Computed values

DD-r²SCANH run on ThSeF2 (Pmmn), using the ThSF2 cell parameters finished: theoretical band-gap energy = 3.93 eV
HSE06 run on GeSe2 (I-42d), +2.4% (001) biaxial strain, out-of-plane dimension fixed (remark: doubtful) finished: conduction-band effective mass = 0.77 m_0
HSE06 run on ZnLu2Si (P4/mmm) finished: E_form = -0.44 eV atom⁻¹
HSE06 run on CdAg2GeTe3S (Cm), Cm chemical order, 50% hetero-pairs finished: theoretical band-gap energy = 0.99 eV
HSE06 run on MnAl (P4/mmm), spins up-up-down finished: N(E) within ~0.4 eV of E_F = 0.367 states/eV per atom, near-E_F spin polarization = -1.85 %, largest atomic spin magnetic moment = 3.617 μB; vs measured: MnAl (τ, P4/mmm): ordered moment = 1.94 μB (for Mn)
r2SCAN run on Mg2Au5P2 (P4/mmm) finished: ρ = 11.37 g cm⁻³
HISS run on Pb3Ru4Mn (I4/mmm), (001)-plane biaxial strain: +0.8% finished: magnetic moment per atom = 0.00 μB/atom
optB88-vdW run on γ-TeO2 (P2_12_12_1) finished: conduction-band effective mass = 0.74 m_0
HSE12 run on PdCo6Ge4 (P3m1) finished: theoretical band-gap energy = 0.00 eV
vdW-DF-cx run on Au4Pd (Immm) finished: E_form = -0.04 eV atom⁻¹
PBEsol+U run on NbMn2CuO6 (R3) finished: theoretical band-gap energy = 1.19 eV
WC run on Heusler GaCo2Fe, at 4.5 GPa finished: N(E) within ~0.2 eV of E_F = 0.280 states/eV per atom, ⟨v_F⟩ = 6.012 10⁵ m/s, near-E_F spin polarization = 54.22 %, largest atomic spin magnetic moment = 2.728 μB
rVV10 run on GeBi2Te4 (R-3m), -3.6% uniaxial strain parallel to [11-20] finished: theoretical minimum direct band gap = 0.467 eV; vs measured: unstrained GeBi2Te4 (R-3m): band gap = 0.18 eV
GAM run on Ni8Pt (I4/mmm) finished: magnetic moment per atom = 0.65 μB/atom
r2SCAN run on Zn2BeSe2Te (P3m1), +2.25% (10-10) biaxial strain, out-of-plane dimension fixed finished: hole effective mass (harmonic mean over directions) = 0.333 m_0, strain-induced change in total energy = 10.16 meV/atom, average in-plane stress (tensile positive) = 3.104 GPa
SevenNet-0 (machine-learned potential) run on BaIrGa2 (P63/mmc) finished: bulk modulus B_0 = 60 GPa